DFT results

Q: What does rev-vdW-DF2 give for the surface reaction CHCHCHCHCH* + O* ⟶ CHCHCHCHC* + OH* on the W(110) slab?
A: The TS C···H distance (bond cleavage) is 1.57 angstrom, the H-O bond length in the transition state (forming bond) is 1.21 angstrom, the magnitude of the TS imaginary frequency with the slab atoms held fixed is 1323 cm⁻¹, the net Bader charge of the adsorbate at the transition state is -2.83 e and the E_ZPE(TS) − E_ZPE(IS) is -0.10 eV.

Q: What does r²SCAN+rVV10//rev-vdW-DF2 give for the reaction 2 Ir(s) + B2H6(g) → 2 IrB(s) + 3 H2(g) (remark: not checked against measurements)?
A: The electronic energy change of the reaction, ΔE is -0.87 eV, the Δ_rG at 200 °C, p_i = 1 bar for every gas is -2.24 eV, the Δ_rG at 300 °C, p_i = 1 bar for every gas is -2.45 eV and the Δ_rG at 400 °C, p_i = 1 bar for every gas is -2.67 eV.

Task: estimate the r²SCAN-D4//ωB97X-D3(BJ) result for the dissociative (e,2e) reaction of gas-phase FeBr2(CO)2 leading to neutral FeBr(CO)2 and the Br⁺ ion (remark: not checked against measurements; a ground state's spin is unsure).
Answer: thermodynamic threshold (T = 0 K) 14.38 eV

Task: estimate the PBEsol on r²SCAN+rVV10 geometries result for Si replacing Al at the 180° (21-30) DW in wurtzite-phase AlN (kinked IDB*, kink spacing 2½ cells, migrating by kink motion, charge state +1, one defect per 82 Å² of wall) (remark: not checked against measurements; uncorrected for its images' field, which can attract the wall).
Answer: defect binding energy at the domain wall, where positive values favour binding 0.091 eV and unsigned energy difference of the defect between the two domains 0.000 eV

Q: What does optB88-vdW//r²SCAN+rVV10 give for the reaction [C5H7O2]* + Mo(NMe2)4 → NMe2* + [C5H7O2]Mo(NMe2)3* (Mo(NMe2)4 = tetrakis(dimethylamido)molybdenum) at a full inhibitor layer of acetylacetone (enol) (bound by Hacac + OH* → C5H7O2* + H2O; 3.6 per nm²) on amorphous Al2O3 with 7.2 OH per nm² (1.11 nm² cell) (remark: not checked against measurements; a higher saddle may lie on the way; from a constrained structure, not a true saddle; one patch of a glass that a learned potential made; the slab has a lower form)?
A: The E_TS relative to the separated reactants is 1.12 eV and the transition-state energy relative to the adsorbed state is 2.01 eV.

Q: What does DFT (PBEsol) give for Sc-doped wurtzite AlN with Sc on 27.1% of cation sites ((0001) film, +1% biaxial strain, one Al35Sc13N48 SQS) (remark: the same calculation in r2SCAN+rVV10 missed its lab check)?
A: The high-frequency relative permittivity ε_∞ perpendicular to c is 5.27 and the ion-clamped dielectric constant parallel to c is 5.57.

Q: What does ωB97X-D3(BJ) give for the gas-phase reaction between MoO2I2 and SiCl2 yielding the insertion product MoO2(SiCl2I)I (remark: a species has a lower, rearranged form)?
A: The Mo···I distance for the cleaved bond in the product is 3.86 angstrom, the residual Mo···I Mayer bond order in the product after cleavage of that bond is 0.08, the d(Mo–Si) of the new bond in the product is 2.52 angstrom, the Mayer bond order of the new Mo-Si bond in the product is 0.88, the d(Si–I) of the new bond in the product is 2.40 angstrom and the Mayer bond order of the new Si-I bond in the product is 1.19.

Q: What does r²SCAN+rVV10//rev-vdW-DF2 give for the reaction HCOOH* → HCO* + OH* on Ru(0001) precovered with 1.9 (EtCp) per nm² (slab area 1.59 × 10⁻¹⁴ cm² per cell) (remark: the same calculation in rev-vdW-DF2 missed its lab check on clean surfaces' barriers; an adsorbed state may be short-lived)?
A: The reverse reaction barrier with respect to separately adsorbed products is 0.71 eV.

Task: estimate the rev-vdW-DF2 result for W_6 cluster on monolayer MoTe2 (minimum-energy configuration found, non-reacted with the surface) (remark: the same calculation in r2SCAN+rVV10 missed its lab check; rests on an intact structure that is metastable against reacting with the surface).
Answer: energy per atom relative to the bulk metal 3.16 eV, E_b/n relative to isolated gas-phase atoms (positive = bound) 5.57 eV, energy required to break up into separate 4- and 2-atom clusters on the surface 6.08 eV and energy required to break up into separate 3- and 3-atom clusters on the surface 6.71 eV

Task: estimate the transition-state theory on optB88-vdW//r²SCAN+rVV10 result for the reaction Si(nPr)(OMe)3 → Si(nPr)(OMe)2* + OMe* (Si(nPr)(OMe)3 = trimethoxy(propyl)silane) on clean TiN(100) surface (1.16 nm² supercell, gas pressure 10 Pa) (remark: r2SCAN+rVV10 missed its lab check on sticking probabilities; crowded by its periodic images).
Answer: activation energy for reaction out of the adsorbed state from the Arrhenius equation at 250 °C 0.81 eV, log10 of the forward rate constant from the adsorbed state (s⁻¹) at 250 °C 6.0, decadic logarithm of the reverse reaction rate constant, k in s⁻¹, at 250 °C 6.4 and log10 of the forward turnover frequency in s⁻¹ at 250 °C, neglecting the reverse reaction 4.2

Task: estimate the BEEF-vdW on rev-vdW-DF2 geometries result for an ordered monolayer of the thiol C2H6S (R-SH → RS* + ½ H2, R = ethyl) on bare Ta(110) (3.72 molecules per nm², 2 per cell) (remark: this kind of calculation missed its lab check; such changes were mostly too negative).
Answer: change in work function after coating (Δφ) -2.01 eV

Task: estimate the r²SCAN+rVV10 result for polar o-Hf0.5Zr0.5O2 with 6.25% of the cations replaced by La and 1.56% of the O sites left vacant as compensation ((111) layer strained biaxially by +2%, random alloy modelled by a single Hf15Zr15La2O63 SQS, no domain walls, long axis as 1 and polarization direction as 3, fluorite taken as the nonpolar reference) (remark: not checked against measurements).
Answer: e33 piezoelectric coefficient -1.45 C/m², e31 piezoelectric coefficient -2.87 C/m², e32 piezoelectric coefficient -2.38 C/m², e15 piezoelectric coefficient -0.39 C/m² and e24 piezoelectric coefficient 0.67 C/m²

Q: What does r²SCAN+rVV10 give for the band of the Si-H stretch of SiH bonded to three Si (one mode per cell) at the reacting site after the step BH3(g) → BH2* + H* (at the two atoms of one dimer (bare Si and bare Si)) on (2×1) reconstruction of clean Si(001) (computational cell 2.4 nm² in area) (remark: the product may have lower forms)?
A: The mean bond distance of the stretching bonds is 1.498 angstrom and the longitudinal interatomic force constant (Cartesian IFC) of the bond is 15.5 eV/Å².

Q: What does HSE06 hybrid DFT give for N on O's site in rutile GeO2 (P42/mnm) (charge 0, spin 1/2, about C2v symmetry, nucleus: Ge with 5 O at 1.88 to 1.89 Å and 1 N at 1.93 Å, 1.93 Å from the atom with the most spin) (remark: the isotropic part lacks core polarization)?
A: The smallest-magnitude principal value of the ⁷³Ge hyperfine tensor is 14.6 MHz, the ⁷³Ge A-tensor principal component (second largest in magnitude) is 14.7 MHz and the largest-magnitude principal value of the ⁷³Ge hyperfine tensor is 16.0 MHz.

Task: estimate the scalar-relativistic r²SCAN result for an isolated pair of neutral Be and S atoms (lowest electronic state found, spin-unrestricted).
Answer: expectation value of the total spin-squared operator S² at r = 0.07 Å 2.00, expectation value of the total spin-squared operator S² at r = 0.1 Å 2.00, expectation value of the total spin-squared operator S² at r = 0.125 Å 2.00, expectation value of the total spin-squared operator S² at r = 0.15 Å 2.00, expectation value of the total spin-squared operator S² at r = 0.2 Å 0.00 and expectation value of the total spin-squared operator S² at r = 0.25 Å 0.00

Q: What does ωB97X-D3(BJ) give for gaseous W(CO)3(PH3) (name: tricarbonyl(phosphine)tungsten)?
A: The shortest W–C bond length (central atom to ligand) is 1.918 angstrom, the maximum centre-to-ligand W–C distance is 2.004 angstrom, the internuclear separation R(W–P) is 2.458 angstrom, the smallest carbon–tungsten–carbon angle is 86 °, the largest C–W–C bond angle is 88 ° and the smallest ∠(C–W–P) is 90 °.

Task: estimate the HSE06 on r²SCAN geometries result for an H atom (of a hydroxyl; nearest O at 1.007 and 1.65 Å; its O has In at 2.24 Å (which has 6 O), In at 2.27 Å (6 O), In at 2.33 Å (6 O)) at interstitial H (charge +1; as a hydroxyl; nearest metals Zn at 2.2 Å, In at 2.5 Å, In at 2.5 Å, Zn at 2.7 Å and In at 2.8 Å) in a-In-Zn-O (cation ratio In:Zn = 5:1) (remark: such values missed their lab check, which had only other elements; a learned potential made the glass).
Answer: ²H C_Q 0.176 MHz and electric-field-gradient (EFG) asymmetry η 0.12

Task: estimate the B3LYP-D4/C-PCM with no outer waters result for the monocation [Mo(OH)2(H2O)4]⁺ in water solution (six-coordinate octahedral, total spin 3/2).
Answer: bond length r(O-H) at the H bearing the most positive charge 0.973 angstrom, vibrational zero-point energy 322.8 kJ mol⁻¹ and number of atoms coordinated to Mo 6

Task: estimate the r²SCAN with semicore states result for a Zn atom (bonded to 4 O at 1.89 to 1.98 Å) in amorphous InGaZnO4 (defect-free, quenched sample 1) (remark: such values missed their lab check; a learned potential made the glass).
Answer: QCC C_Q for Zn-67 -13.0 MHz

Task: estimate the HISS result for missing O atom with S added, near the boundary of amorphous SiO2 on amorphous InGaZnO4 (at a depth of 1.2 Å in amorphous InGaZnO4 from interface 2) (remark: one site in one model; includes a wider rearrangement of the stack; a lower structure may be missing; not checked against measurements).
Answer: passivation reaction energy (negative if exothermic) exchanging atoms with orthorhombic S8 (Fermi level at mid-gap of amorphous InGaZnO4) -0.23 eV and energy change on passivating with H2S and liberating H2 (negative if exothermic), E_F at mid-gap of amorphous InGaZnO4 0.26 eV

Q: What does rev-vdW-DF2//r²SCAN+rVV10 give for the etch step (*O)2SiF2 + HF(g) + HF(g) → (*O)SiF3 + *OH + HF(g) (HF breaking the Si-O back bond, with a second HF as the proton's relay; once the site has reacted with 1 HF) on amorphous SiO2 with 1.4 free OH per nm² (at the Si that starts bonded to F at 1.58, F at 1.58, O at 1.59 and O at 1.60 Å, whose 1.60 Å bond breaks, 1.45 nm² cell) (remark: r2SCAN+rVV10 missed its lab check on barriers; one patch of a glass that a learned potential made; one site of one small amorphous model; the surface is metastable, as it has a lower form)?
A: The TS energy relative to isolated reactants is -0.26 eV and the backward activation energy E_a,b (adsorbed products as reference) is 0.54 eV.

Q: What does r²SCAN+rVV10 on rescaled rev-vdW-DF2 geometries give for outward diffusion of H at the Al-terminated RuAl(100) surface (1.4 H atoms/nm², from its most stable site 2.15 to 4.3 Å deep to that up to 2.15 Å deep) (remark: not checked against measurements)?
A: The energy barrier for the entire pathway, neglecting zero-point vibrational energy is 0.23 eV.

Task: estimate the rev-vdW-DF2//r²SCAN+rVV10 result for a neutral P atom on Si's site in clean Si(001)-2×1 (2.36 nm² cell) (remark: r2SCAN+rVV10 missed its lab check).
Answer: E_seg(9→6), negative = favourable -0.12 eV

Q: What does r2SCAN meta-GGA give for a carbon atom occupying an oxygen lattice site in Mg1 O1 (net charge -2 e)?
A: The carbon–magnesium distance for the 6 closest magnesium neighbors is 2.05 angstrom and the stretching force constant between carbon and each of its 6 nearest magnesium atoms is 7.2 eV/Å².